First-principles data

compound & symmetry & system & method & remark & result \\
\hline
Cd2Zn3S4Se & R3m & at 1 GPa & DFT-r2SCAN & - & harmonic average of the effective mass of holes over crystal directions 0.372 m_0 \\
Pb$_{3}$HfTi$_{2}$O$_{9}$ & Cmmm & - & DFT-PBE & doubtful & harmonic average of the effective mass of holes over crystal directions 0.463 m_0 \\
Pb2ZrHfO6 & R3m & - & DFT (LDA) & - & harmonic average of the effective mass of holes over crystal directions 0.716 m_0 \\
ilmenite MgTiO$_{3}$ & - & - & mBJ & doubtful & harmonic average of the effective mass of holes over crystal directions 2.916 m_0 \\
Sr$_{3}$HfTi$_{2}$O$_{9}$ & P4/mmm & +1% biaxial strain in the (100) plane & DFT-r2SCAN & - & harmonic average of the effective mass of holes over crystal directions 1.436 m_0; energy relative to the unstrained structure 2.860 meV atom⁻¹; average of the two in-plane principal stresses (tension taken as positive) 3.840 GPa \\
GeSi$_{2}$N$_{4}$ & Pm & -1.2% biaxial strain in the (001) plane & DFT-PBEsol & - & harmonic average of the effective mass of holes over crystal directions 1.345 m_0; energy relative to the unstrained structure 4.233 meV atom⁻¹; average of the two in-plane principal stresses (tension taken as positive) -5.053 GPa \\
B$_{6}$P$_{5}$N & Cm & - & GFN1-xTB (tight binding) & - & harmonic average of the effective mass of holes over crystal directions 0.301 m_0 \\
CuGaW2O8 & P2 & +1% biaxial strain in the (010) plane & DFT-PBE & doubtful & harmonic average of the effective mass of holes over crystal directions 2.240 m_0 \\
Y$_{2}$GaN$_{3}$ & I4/mmm & - & DFT-r2SCAN & - & harmonic average of the effective mass of holes over crystal directions 0.398 m_0; G$_{VRH}$ 109.6 GPa; polycrystalline Young's modulus (Hill) 268.3 GPa; C11 308.4 GPa; C12 52.05 GPa \\
MgZnTe$_{2}$ & P3m1 & -1.2% biaxial strain in the (0001) plane & DFT-PBEsol & - & harmonic average of the effective mass of holes over crystal directions 0.304 m_0; energy relative to the unstrained structure 2.609 meV atom⁻¹; average of the two in-plane principal stresses (tension taken as positive) -0.976 GPa \\
collinsite (Ca$_{2}$MgH$_{4}$P$_{2}$O$_{10}$) & - & +2% biaxial strain in the (001) plane & RPBE+D3 & doubtful & harmonic average of the effective mass of holes over crystal directions 3.245 m_0 \\
Mo$_{3}$WS$_{8}$ & Pmm2 & -1.6% biaxial strain in the (010) plane & GFN1-xTB (tight binding) & doubtful: it relaxed to a cell whose proportions differ from the given one's by over 8% & harmonic average of the effective mass of holes over crystal directions 1.074 m_0; energy relative to the unstrained structure 5.768 meV atom⁻¹; average of the two in-plane principal stresses (tension taken as positive) -3.381 GPa \\
HfTiO$_{4}$ & Pmn2$_{1}$ & at 20 GPa & optB88-vdW & - & harmonic average of the effective mass of holes over crystal directions 3.333 m_0 \\
Bi2S3 & - & sheet, +1% biaxial strain in its plane & WC & - & harmonic average of the effective mass of holes over crystal directions 0.994 m_0 \\
Sn$_{3}$Si$_{3}$N$_{8}$ & Pm & -1.2% biaxial strain in the (010) plane & DFT-r2SCAN & doubtful & harmonic average of the effective mass of holes over crystal directions 2.506 m_0 \\
MgZnSc4Se8 & F-43m & -2% biaxial strain in the (001) plane & DFT-PBEsol & - & harmonic average of the effective mass of holes over crystal directions 0.327 m_0; energy relative to the unstrained structure 4.327 meV atom⁻¹; average of the two in-plane principal stresses (tension taken as positive) -1.435 GPa \\